{"compound": "Sn + Au system (two neutral atoms in free space)", "system": "lowest electronic state found, unrestricted calculation", "method": "scalar-relativistic r2SCAN", "remark": "spin-contaminated, so the true ground state's may differ", "net number of unpaired spins (0.6 Å apart)": 1}
{"compound": "amorphous In-Zn mixed oxide with a molar In-to-Zn ratio of 2:1", "system": "O atom (bonded to 4 In; 4.00 Å from the defect) at interstitial H (charge -1; as a hydroxyl; nearest metals In at 2.6 Å, Zn at 2.7 Å, In at 2.7 Å, In at 2.7 Å and Zn at 2.8 Å)", "method": "r²SCAN", "remark": "such values missed their lab check; a learned potential made the glass; it may ionize in a larger cell; metals trap two of the electrons, and in HSE06 such forms are almost never as stable as charge +1", "quadrupole coupling C_Q of ¹⁷O [MHz]": -2.29, "field-gradient asymmetry η": 0.79}
{"compound": "Pd3S", "space_group": "Cmcm, orthorhombic", "system": "crystal structure from r²SCAN, cell edges b, c, a in order of increasing length", "method": "r2SCAN + spin-orbit coupling", "mean Fermi velocity [×10⁵ m/s]": 4.67}
{"compound": "I adatom on Al/Rh-terminated RhAl(110)", "method": "detailed balance with unit sticking on rev-vdW-DF2", "remark": "this method missed its lab check on binding energies", "log10 of the desorption rate constant in s⁻¹ (200 °C)": -18.9, "log10 of the desorption rate constant in s⁻¹ (300 °C)": -13.2, "log10 of the desorption rate constant in s⁻¹ (400 °C)": -9.2}
{"compound": "antipolar orthorhombic (Pbca) ZrO2 doped with 12.5 cat.% Ge", "system": "no applied stress, one SQS realization with cell contents Zr28Ge4O64", "method": "r2SCAN+rVV10", "effective coordination number of Ge": 5.2, "mean bond length of Ge [Å]": 1.895, "effective coordination number of Zr": 6.7, "mean bond length of Zr [Å]": 2.142, "effective coordination number of O": 3.2, "mean bond length of O [Å]": 2.098}
{"compound": "gas-phase dissociative electron attachment e⁻ + TaO(OMe)2 → TaO(OMe)⁻ + OCH3", "method": "CCSD(T)//ωB97X-D3(BJ)", "remark": "not checked against measurements", "thermochemical threshold energy at 0 K [eV]": 3.92}
{"compound": "the aqueous cleavage of the Mo-O bond of MoO2(OH)-OMoO2OH (a cluster model of MoO3) by HCl", "system": "3 further explicit waters, etchant at 1 mol/L, its parts already together, a path on which the metal first binds the new group", "method": "ωB97M-V/C-PCM//B3LYP-D4", "remark": "this method missed its lab check; the change with temperature is unreliable; the metal has fewer neighbors than in many solids, so may react far more easily than its film; the metal may hold too few waters; ωB97M-V's barriers on metals are below measured ones; forms with a further bridge, which can be much lower, were left out", "log10 of the Eyring rate per bond in s⁻¹ (80 °C, 1 mol/L of preassociated etchant)": -2.7}
{"compound": "Zr4Al3", "space_group": "P6/mmm", "method": "RPBE + defect scattering theory", "remark": "not checked against measurements", "residual resistivity per at.% of excess Zr (dilute limit, with Zr on Al's site as the compensating defect) [μΩ cm]": 54.9, "residual resistivity per at.% of excess Al (dilute limit, with Al on Zr's site as the compensating defect, at the 2d Zr site) [μΩ cm]": 20.3}